1. BOsW2 (space group Pnma, #62): DFT (r2SCAN) calculated band gap Eg 0.0 eV
2. Cs3F5O5V2 (space group P-1, #2), start: HSE06: GW (G₀W₀@HSE06) calculated band gap Eg 5.9 eV